| crystal | symmetry | case | theory | remark | result |
|---|---|---|---|---|---|
| zirconium carbide | Fm3̄m | added Pt atom, having replaced one C by kick-out, that C pushed off its site | r²SCAN | - | q_Bader(Pt) -1.26 e; magnetic moment on the Pt atom 0 μB; relaxation volume 23.6 Å3; shortest platinum-carbon distance 2.19 Å; shortest platinum-zirconium distance 2.57 Å |
| bare Pt(111) | - | surface Pt atom (bonded to 9 Pt, and to Al of the adsorbate; 0.1 Å above the adsorbate-free surface's top heavy atom; one of 2 alike) beside the adsorbed product of the step AlCl3 → AlCl2* + Cl*, coverage 0.94 per nm² | r2SCAN on r2SCAN+rVV10 geometries | the program warned about the relaxation's electronic state; the product may have lower forms | net Bader charge of the platinum atom in the ground state -0.48 e; Bader charge of Pt with the core hole (hole charge included) -0.36 e |
| Ti2CN | I41/amd | Pt on C's site, an ordered alloy | r²SCAN | - | q_Bader(Pt) -1.22 e; magnetic moment on the Pt atom 0 μB; relaxation volume 15.4 Å3; shortest platinum-titanium distance 2.36 Å; shortest platinum-carbon distance 3.04 Å; shortest platinum-nitrogen distance 3.05 Å |
| clean NiAl(110) surface | - | Pt atom (in a molecule with no bond to the surface; bonded to 8 C) of intact adsorbed Pt(MeCp)Me3, adsorbate coverage of 1.08 per nm² | r2SCAN on r2SCAN+rVV10 geometries | a charge-transfer final state, so the main line may lie higher | Bader charge of Pt with the core hole (hole charge included) 0.45 e; extra electrons in the adsorbate's Bader volumes with the core hole relative to the ground state (overestimate of charge transfer) 0.61 |